According to PET-OMat-S (machine-learned potential), a neutral nickel vacancy (VNi) in Ni2Cr (I4/mmm, tetragonal) (27-atom host supercell, Ni-rich regime) has a defect formation energy of 2.0 eV.
According to vdW-DF3-opt1, a neutral Si-on-C antisite (site 3 of 3) in Mo4C3Si (Pmm2) (32-atom cell) has a density of states within about 0.4 eV of the Fermi level of 0.381 states/eV per atom.
According to r2SCAN, W3MoN4 (Pmn21) has a computed band gap of 0.0 eV.
According to PBEsol, a CuRhYLa(110) slab (F-43m, cubic) (9.9 Å thick layer) has a work function of 2.8 eV.
At the HSE06 level, yttrium-site tantalum (TaY) in Ag6YMg (C2/m, monoclinic) (substitution level 1/4) shows a density of states within about 0.4 eV of the Fermi level of 0.296 states/eV per atom.
At the r2SCAN+rVV10 level, neutral nitrogen on the carbon site (NC) in Zr3HfCN3 (Pm-3m, cubic) (32-atom supercell, elemental reference states) (remark: doubtful: it includes the strain energy of another functional's geometry) shows a defect formation energy of -1.8 eV.
At the MACE-MPA-0 (machine-learned potential) level, Al3PtCo2Zr3 (P-62m, hexagonal) shows an elastic constant C44 of 75.52 GPa, a Poisson's ratio (Hill average) of 0.348, a longitudinal speed of sound in a polycrystal of 5.286 km/s, a transverse speed of sound in a polycrystal of 2.555 km/s and an elastic Debye temperature of 335.6 K.
According to B3LYP, NaCuHgGeS4 (C2) has a computed band gap of 1.9 eV.